First-principles data

1. CuFeS4 (P2/m, no. 10): r²SCAN Cu 3d PDOS per atom integrated over occupied states 9.6, mean energy of the filled copper 3d states measured from the Fermi level -2.84 eV, Fe 3d PDOS per atom integrated over occupied states 6.8, mean energy of the filled iron 3d states measured from the Fermi level -1.94 eV, S 3p PDOS per atom integrated over occupied states 4.4, mean energy of the filled sulfur 3p states measured from the Fermi level -4.96 eV
2. SrPtSb2 (Cmcm, no. 63): r2SCAN+rVV10 optical reflectivity R at 450 nm 44 %, optical reflectivity R at 550 nm 45 %, optical reflectivity R at 633 nm 48 %, optical reflectivity R at 650 nm 49 %